As1 Cu1 Te1 in Pnma | r²SCAN+rVV10 | magnetic moment: 0.00 μB per atom
magnesium hafnate(11-20) surface in R3c | r2SCAN | ionization energy: 6.81 eV
calcium rhodium arsenide (CaRh3As2) in C2/m, (100) face | r2SCAN | surface energy: 1.28 J/m²
As9 B1 Fe1 Ga7 O36 in P1 | r²SCAN+U | bulk modulus: 40 GPa
Ba3 Bi4 Hf4 K5 O24 in P-42m | r2SCAN | volume: 14.5 Å³ per atom
TiNiSi in P-62m | r2SCAN (remark: the magnetic order is undecided) | magnetic moment: 0.05 μB per atom
caesium chromate(100) surface in C2/m, spin polarization neglected | r²SCAN+U | surface energy: 0.13 J/m²
B1 O1 Ti2 in Cmcm, compare: mixture | RPBE against the same mixture relaxed again | energy in RPBE above the mixture of its competing phases: 36 meV per atom
CoNiSi2 in P21/m, (011) surface, no spin | r2SCAN | surface energy: 1.91 J/m²
GaCl3 in P21/c | HSE06 | calculated band gap: 5.35 eV
scandium vanadium carbide (Sc2VC2) in P-3m1 | r2SCAN | calculated band gap: 0.00 eV
Sc2ZrC2Bi2 in R-3m | r²SCAN+D4 | formation energy: -0.71 eV per atom
BaMg2Pt3 in P6/mmm | r2SCAN | magnetic moment: 0.00 μB per atom
Li3VO4 in P-43m, neutral O vacancy | r²SCAN+rVV10 | change of the net moment by a vacancy: 0.00 μB
germanium diselenide in P42/nmc | r²SCAN+rVV10 | bulk modulus: 25 GPa
Cs2CdSe2 in Ibam | r²SCAN+rVV10 | magnetic moment: 0.00 μB per atom